We ran DFT-PBEsol on Ga-doped wurtzite Zn0.67Mg0.33O with Ga on 8.33% of cation sites and charge-compensating vacancies on 4.17% of cation sites (stress-free, Zn26Mg16Ga4O48 SQS supercell, one configuration) (remark: the same calculation in r2SCAN+rVV10 missed its lab check) and found that its ε∞,⊥ is 4.00 and its electronic contribution-only relative permittivity ε∞,33, 3 ∥ c is 4.08.

We ran harmonic transition-state theory on rev-vdW-DF2 on Al(CH3CH(CH2)CH3)F2* → Al(CH3CH(CH2)CH3)F* + F* on the Al-terminated Ni2Al3(10-11) surface (remark: this method missed its lab check on barriers) and found that its log10 of the forward rate coefficient in s⁻¹ at 200 °C is 6.0, its log10 of the forward rate coefficient in s⁻¹ at 300 °C is 7.3, its log10 of the forward rate coefficient in s⁻¹ at 400 °C is 8.2, its 300 °C reverse rate constant per site at unit coverages, log10(k/s⁻¹) is 9.8 and its log₁₀ of the surface reaction probability per collision from the gas phase at 300 °C is 0.0.

We ran DFT-PBEsol on the band of the Si-O stretch of OH bonded to Si (one mode per cell) at the reacting site after the step O-SiMe3* + MgCp2 → O-Mg(C5H5)* + Si(C5H5)Me3 (earlier: SiMe3(NMe2) binds at O-H and loses NMe2 as HNMe2) on hydroxylated α-cristobalite SiO2(101) (single silanols, 4.9 OH/nm²) (simulation cell of 1.6 nm²) (remark: such values missed their lab check in r2SCAN+rVV10; the product may have lower forms) and found that its harmonic frequency is 903 cm^-1.

We ran RPBE//r²SCAN+rVV10 on the reaction SbH3(g) → SbH2* + H* (dissociative adsorption; SbH2 goes to the Ga atom and H to the P atom) at two bonded surface atoms (bare Ga and bare P) on clean GaP(110) slab (simulation cell of area 1.25 nm²) (remark: r2SCAN+rVV10 missed its lab check on barriers) and found that its E_act (adsorbed reactants → TS) is 0.98 eV, its transition state energy ETS referenced to the non-interacting reactants is 0.89 eV and its Ea (reverse) is 1.38 eV.

We ran RPBE//rev-vdW-DF2 on the dissociation of SiHN(C(CH3)(NCH3))(CH3)* into Me-amd* and SiH* on Co(0001) (Me-amd: N,N'-dimethylacetamidinate) (remark: not checked against measurements) and found that its reaction energy with each species adsorbed separately is -0.02 eV.

When the gas-phase protolysis Nb(N(CH3)2)5 + CH3CH(CH3)OH → Nb(CH3CH(CH3)O)(N(CH3)2)4 + HN(CH3)2 is calculated with PBE0-D3(BJ)//ωB97X-D3(BJ) (remark: the same calculation in ωB97M-V missed its lab check on transition metals' reaction enthalpies), the 298 K reaction enthalpy is -58.4 kJ/mol.

When Ir on B's site in Al7BN8 (Cm) (an ordered alloy) is calculated with DFT-HSE06, the ZPL position for hole capture by a center of charge -1 is 2.99 eV, the Franck-Condon shift dFC for capture of a hole by a center of charge -1 is 0.92 eV, the mean phonon energy ħω for hole capture at q = -1 is 66 meV, the S (Huang–Rhys, lower bound) for h⁺ capture at q = -1 is 14.1, the classical barrier height Eb for nonradiative h⁺ capture at q = -1 is 1.16 eV and the peak emission energy Eem for hole capture at charge -1 (if radiative) is 2.07 eV.

We ran r²SCAN+rVV10 on the etch step (*Cl)2(*O)2AlCl → the surface without it + AlCl3(g) (AlCl3 leaving; once the site has reacted with 3 HCl) on clean α-Al2O3(1-102) surface (in-plane cell area of 1.22 nm²) and found that its calculated E_gap (thin slab, incl. surface states, before reaction) is 4.83 eV.